First-principles data

1. Sc4Zr5C6N2HF in R3m, no. 160: r2SCAN bulk elastic modulus 181 GPa